compound, space group, system, method, remark, result
wolfram (W), Im-3m, "large island of monatomic height on the (110) surface, unreconstructed surface, 2D Wulff shape from step edges parallel to [1-10], [1-11] and [001], T = 0 K", LDA on rescaled PBEsol geometries, the same calculation in r2SCAN+rVV10 missed its lab check, island aspect ratio (maximum width/minimum width) 1.43; island perimeter fraction of [1-10]-oriented steps 7 %; island perimeter fraction of [1-11]-oriented steps 82 %; island perimeter fraction of [001]-oriented steps 12 %
nickel monoaluminide (NiAl), Pm-3m, "large monolayer island on the Al-ended (100) surface, non-reconstructed, 0 K Wulff shape, step directions considered: [010] and [011]", r2SCAN+rVV10 on rescaled PBEsol geometries, "this method missed its lab check; not converged with the slab's thickness or the k-mesh; sensitive to numerical error, as the lowest step costs so little", island aspect ratio (maximum width/minimum width) 1.41; island perimeter fraction of [010]-oriented steps 100 %; island perimeter fraction of [011]-oriented steps 0.0 %
aluminium (Al), Fm-3m, "large island of monatomic height on the (100) surface, non-reconstructed, 0 K Wulff shape, step directions considered: [010] and [011]", LDA on rescaled PBEsol geometries, the same calculation in r2SCAN+rVV10 missed its lab check; not converged with the slab's thickness or the k-mesh, island aspect ratio (maximum width/minimum width) 1.35; island perimeter fraction of [010]-oriented steps 6 %; island perimeter fraction of [011]-oriented steps 94 %
copper (Cu), Fm-3m, "large island of monatomic height on the (111) surface, reconstruction neglected, 2D equilibrium crystal shape at 0 K based on densely packed A (square microfacet) and B (triangular microfacet) ledges and open ledges along [11-2]", LDA on rescaled PBEsol geometries, the same calculation in r2SCAN+rVV10 missed its lab check, island aspect ratio (maximum width/minimum width) 1.15; relative contribution of A-type edges to the island's boundary length 45 %; fraction of the island perimeter occupied by B steps 52 %; fraction of the island perimeter made up of open steps along [11-2] 3 %
Ta, Im-3m, "large monolayer island on the (110) surface, unreconstructed, Wulff shape at 0 K from the step along [1-10], the step along [1-11] and the step along [001]", r2SCAN+rVV10 on rescaled PBEsol geometries, "this method missed its lab check; run without spin, though a magnetic state lies lower", island aspect ratio (maximum width/minimum width) 1.51; island perimeter fraction of [1-10]-oriented steps 15 %; island perimeter fraction of [1-11]-oriented steps 39 %; island perimeter fraction of [001]-oriented steps 46 %
scandium trialuminide (Al3Sc), -, "large island of monatomic height on the (111) surface, L12 structure, unreconstructed, Wulff shape at 0 K from the A step (close-packed, with a square microfacet), the B step (close-packed, with a triangular microfacet) and the open step along [11-2]", RPBE on rescaled PBEsol geometries, the same calculation in r2SCAN+rVV10 missed its lab check, island aspect ratio (maximum width/minimum width) 1.15; relative contribution of A-type edges to the island's boundary length 68 %; fraction of the island perimeter occupied by B steps 32 %; fraction of the island perimeter made up of open steps along [11-2] 0.0 %
Mo, Im-3m, "large monolayer island on the (110) surface, unreconstructed, Wulff shape at 0 K from the step along [1-11], the step along [001] and the step along [1-10]", LDA on rescaled PBEsol geometries, the same calculation in r2SCAN+rVV10 missed its lab check, island aspect ratio (maximum width/minimum width) 1.34; island perimeter fraction of [1-11]-oriented steps 75 %; island perimeter fraction of [001]-oriented steps 16 %; island perimeter fraction of [1-10]-oriented steps 9 %